r2SCAN molecular dynamics run on initially bare MgO(100), then modified (O replaced by 2 Cl: 0.7 per nm²), recoil ejection of Cl from the surface, kick along the outward normal to the Cl atom, which has 2 Cl-Mg bonds to the surface and is outermost, 1.41 nm² cell at 0 K, one trajectory after a recoil of 5.393 eV finished: potential energy gained by the system at time 9.72 fs = 0.41 eV, potential energy gained by the system at time 20.41 fs = 1.03 eV, potential energy gained by the system at time 29.93 fs = 1.44 eV, potential energy gained by the system at time 42.03 fs = 1.85 eV
GGA-PBEsol run on cubic AlNi [#221], [100] tensile test under a steady hydrostatic tensile preload of 2 GPa, otherwise free to deform, stress and strain zeroed after preloading finished: tensile stress (true) at 15% extension = 8.80 GPa, tensile stress (true) at 17.5% extension = 10.1 GPa, tensile stress (true) at 20% extension = 11.2 GPa, tensile stress (true) at 22.5% extension = 12.4 GPa, tensile stress (true) at 25% extension = 14.2 GPa, tensile stress (true) at 27.5% extension = 16.3 GPa
harmonic transition-state theory on RPBE//rev-vdW-DF2 run on reaction Ru(CH2CHCHCH2)(PhEt)* → Ru(PhEt)* + CH2CHCHCH2* on Ru(10-15) precovered with 5.9 NH per nm², 1.69 nm² cell, PhEt: ethylbenzene (remark: the layer rearranges into a higher form than its reference, and a lower one may exist; the search may have missed a lower arrangement of the layer; may be too fast, as any rise to the separated fragments isn't counted) finished: log10 of the reactive sticking probability at 300 °C, assuming no blocking by the layer = -11.1
HSE06 on r2SCAN geometries run on amorphous In-Zn-O with In:Zn = 1:1, Zn atom (bonded to 5 O; to 4 O without the defect; 3.57 Å from the defect) at an O vacancy with one H 2.0 Å away (charge -1; as H on metal; the missing O was bonded to 3 In and 1 Zn; the metals nearest to the vacant site are Zn at 1.5 Å, In at 2.0 Å, In at 2.3 Å, In at 2.8 Å and In at 3.0 Å) (remark: such values missed their lab check; a learned potential made the glass; it may ionize in a larger cell; metals trap two of the electrons, and in HSE06 such forms are almost never as stable as charge +1) finished: ⁶⁷Zn quadrupolar coupling constant C_Q = -7.9 MHz
r²SCAN run on an extra Hf atom in amorphous Ru80P20, relaxed from the largest voids, mean over sites (remark: not checked against measurements; a learned potential made the glass; other atoms move most in some hops) finished: E_sol at the TS of the minimum-barrier hop (vs. bulk Hf) = 0.99 eV
GGA-PBEsol run on amorphous InGaZnO4 slab bearing 6.9 OH per square nanometer of surface, band of the bend of OH bonded to Ga (the higher in wavenumber of 2 such; one mode per cell) at the reacting site before the step O-H* + AlMe3 → O-AlMe2* + CH4, supercell cross-section 1.2 nm² (remark: not checked against measurements; one small patch, and a learned potential made the glass) finished: IR intensity per cell with the field normal to the surface = 21 km/mol
r²SCAN run on MgZnO2:Ga (space group Pmc2₁) with Ga substituting 12.5% of Mg, [Ga_Mg] = 2.6×10²¹ cm⁻³, neutral dopants arranged periodically in an ordered alloy, cell fixed to the undoped r2SCAN cell (remark: not checked against measurements) finished: average linear lattice strain if the cell were allowed to relax = 0.334 %, strain along the a axis on full cell relaxation = 0.072 %, relative change in the b lattice constant if the cell were allowed to relax = 0.177 %, strain along the c axis if the cell were allowed to relax = 0.752 %, lattice strain Δa/a_0 normalised by the number of dopant atoms per unit volume = 1.26 Å3, theoretical strain-only band gap change ΔE_g on doping = -0.041 eV
rev-vdW-DF2 run on otherwise H-covered Ge(110), band of the antisymmetric stretch of H bonded to B and Ge (one mode per cell) at the reacting site after the step B2H6(g) → BH3* + BH3(g) (at two bonded surface atoms (bare Ge and bare Ge)), 1.4 nm² cell (remark: the product may have lower forms) finished: vibrational frequency in the harmonic approximation = 1188 cm^-1
r2SCAN ΔSCF on r2SCAN+rVV10 geometries run on low-cristobalite SiO2 (101) facet carrying trimethylsilyloxy groups at 2.4/nm² and OH at 2.4/nm², Ti atom (bonded to 4 F, and to O of the surface) of intact adsorbed TiF4, at a coverage of 0.61/nm² (remark: its lab check passed, but had no case like this; one of several forms of this termination; its calibration, in a metal, may not carry over; less sure, as electrons probably drifted into a level that the hole pulls down; functionals disagree widely; less sure for a transition metal in a compound) finished: Ti 2p3/2 BE (vs. E_vac of the adsorbate-free surface, one-point calibration to experiment) = 464.64 eV
a mean-field microkinetic model on rev-vdW-DF2 (worse than guessing on published processes) run on thermal ALD of RuAl on Al/Ru-terminated RuAl(110) from Ru(Me-amd)2(CO)2, then AlH(CH3)2, doses: 10 Pa for 2 s then 100 Pa for 10 s, with 5 s purges, Me-amd: N,N'-dimethylacetamidinate (remark: this model missed its lab check; the precursor already loosens a ligand as it lands; the model has no sink for the precursor's carbon, so any that stays limits growth; no growth of RuAl, with solid C favoured; that may be false, as this functional puts deposition too far uphill; the co-reactant alone keeps depositing its own metal) finished: net Al GPC at 100 °C = 0.28 atoms/nm², net Ru GPC at 100 °C = 0.00 atoms/nm²
harmonic transition-state theory on RPBE//rev-vdW-DF2 run on the reaction HI* → H* + I* on Rh(111) precovered with 9.9 CO per nm², 1.01 nm² cell (remark: the layer rearranges into a higher form than its reference, and a lower one may exist; the reactant is unbound in this method, so this means little) finished: log10(k_f/s⁻¹) at 200 °C = 8.2, log10(k_f/s⁻¹) at 300 °C = 9.0, log10(k_f/s⁻¹) at 400 °C = 9.5
HSE06 ΔSCF on r2SCAN geometries run on a-In–Ga–Zn–O with cation ratio In:Ga:Zn = 1:2:1, Zn atom (neighbours O at 1.95, 1.99, 2.13 and 2.28 Å; H at 1.69 Å; nearest metal Ga at 2.79 Å; 1.69 Å from the defect) at interstitial H (charge -1; as H on metal; nearest metals Zn at 1.7 Å, Ga at 1.9 Å, Zn at 2.4 Å, Ga at 2.5 Å and In at 3.4 Å) (remark: not checked against measurements; a learned potential made the glass; usually not the lowest form at this charge; without the cell's charged background, about 0.2 eV higher per unit of positive charge) finished: Zn 2p core-level shift (CLS) from the mean Zn binding energy in the pristine film = -0.06 eV